First-principles data

Cl4 Cr1 Nb1 S2 (Fdd2) by GGA-PBE -> site magnetic moment (max.) 2.58 μB, J_s 0.00 T, min(E_non-FM) − E_FM -2 meV per magnetic atom
BaZr(BO3)2 (R-3) by r²SCAN -> mass per unit volume 4.37 g/cc, cohesion energy 6.89 eV/atom
Hg3TeI (C2/m) by rev-vdW-DF2 -> net magnetization 0.00 Bohr magnetons per atom
Ba2 Gd1 K1 Te4 (Fmm2) by r2SCAN+rVV10 -> site magnetic moment (max.) 7.04 μB, J_s 0.00 T, min(E_non-FM) − E_FM -3.7 meV per magnetic atom
Br3 Co1 F1 K2 (Cm) by the learned potential PET-OMATPES, at its own relaxed structure and not DFT's -> MLIP-relaxed volume 34.45 Å^3/atom, MLIP formation energy (MLIP-relaxed structures) -1.737 eV/atom, MLIP energy above competing phases (MLIP-relaxed structures) 65 meV per atom
TmTe3 (Cmcm) by GGA-PBE -> ΔE_f -0.86 eV/atom
Bi2 O8 Os1 Ru1 (P-1) by HSE06 -> E_g (HSE06) 0.50 eV
Ba1 C2 Cs2 O6 (R-3m) by r2SCAN+rVV10 -> incompressibility 35 GPa
F6 Fe2 K1 (P-31c) by r2SCAN+U -> computed smallest direct gap 1.04 eV
F2 H2 Si1 (Amm2) by optB86b-vdW -> ΔE_f -1.56 eV/atom
cadmoindite (cadmium indium sulfide) by r2SCAN+rVV10 -> net magnetization 0.00 Bohr magnetons per atom
Sr(OCN)2 (Fdd2) by r²SCAN -> mass per unit volume 2.81 g/cc, ΔE vs. competing phases 108 meV per atom, cohesion energy 5.87 eV/atom